DFT results

Mg1 Pd2 Sc3 [P4/mmm, no. 123]
functional: PBEsol
bulk modulus: 80 GPa

NiRu [P4/mmm], on the lattice of NiPt
functional: TM
net moment: 0.0 μB per atom